At the RPBE + transition-state theory with r²SCAN vibrations level, the Si adatom on RhSi(111) (B20 phase, Si-terminated) (ideal cut, lowest-energy termination) (remark: the same calculation in r2SCAN missed its lab check on pure metals' adatoms; this ideal face wouldn't be stable in equilibrium) shows a decimal logarithm of the defect diffusivity in cm²/s at 300 °C of -8.7, a log10 [δ_sD_s (cm³/s)], 100 °C, stoichiometric compound of -30.4, a log10 [δ_sD_s (cm³/s)], 300 °C, stoichiometric compound of -23.0 and a log10 [δ_sD_s (cm³/s)], 400 °C, stoichiometric compound of -21.0.

According to r²SCAN + transition-state theory with r²SCAN vibrations, Pd–vacancy pair on the Si sublattice in palladium monosilicide (PdSi) (Pnma) (remark: this method missed its lab check on diffusion in compounds; a lower path may exist) has a log₁₀ of the defect's own diffusivity parallel to a (cm²/s, not multiplied by defect concentration) at 300 °C of -12.0.

According to RPBE + transition-state theory with r²SCAN vibrations, V_Si in zirconium disilicide (ZrSi2) (Cmcm) (remark: the same calculation in r2SCAN missed its lab check on diffusion in compounds) has a log₁₀ of the defect's own diffusivity parallel to a (cm²/s, not multiplied by defect concentration) at 300 °C of -11.6.

According to RPBE + transition-state theory with r²SCAN vibrations, atomic Zr adsorbed on the Si/Zr-terminated (001) facet of ZrSi (structure type CrB) (ideal cut) (remark: the same calculation in r2SCAN missed its lab check on pure metals' adatoms; its lowest form is Zr on Si's site plus Si adatom; this ideal face wouldn't be stable in equilibrium) has a log10 of the defect diffusion coefficient along [100] in cm²/s at 300 °C of -21.7, a log10(δD_s / cm³ s⁻¹) at 100 °C along [100], stoichiometric crystal of -60.4, a log10(δD_s / cm³ s⁻¹) at 300 °C along [100], stoichiometric crystal of -42.2 and a log10(δD_s / cm³ s⁻¹) at 400 °C along [100], stoichiometric crystal of -37.1.